Computed values

SrCu2O3 [Pmmn], As substituting for O (6-fold site), 1 in 24 by SOGGA → density of states within about 0.4 eV of the Fermi level 0.307 states/eV per atom